Calculated properties

crystal	symmetry	functional	result
Mg3AuAl3Si2	P-62m	DFT-r2SCAN	mean Bader basin volume V_Bader of Mg 6.2 Å^3; mean Bader basin volume V_Bader of Au 38.6 Å^3; mean Bader basin volume V_Bader of Al 9.2 Å^3; mean Bader basin volume V_Bader of Si 36.3 Å^3
ordered ScGa1.5Al1.5	Pmmm	DFT-r2SCAN	average interband dielectric loss factor ε″ over the 800–2500 nm band 16
Sr2Au9Bi	R-3m	DFT-r2SCAN	average Bader charge of Sr 1.43 e; average Bader charge of Au -0.35 e; average Bader charge of Bi 0.31 e
LaIr3Ga4	P4/mmm	DFT-r2SCAN	400–700 nm absorption cross section per volume of a sphere in water in the small-particle limit 15 μm²/μm³; 700–1350 nm absorption cross section per volume of a sphere in water in the small-particle limit 6.4 μm²/μm³